| Crystal | Space group | System | Method | Mean distance to the nearest neighbour [Å] | Distance between the film's outermost nuclei [Å] | Shortest distance between two atoms [Å] |
|---|---|---|---|---|---|---|
| Hf3C2N | I4/mmm, tetragonal | (0 0 1)-oriented surface, 13.7 Å film | PBEsol | 2.221 | 11.37 | 2.141 |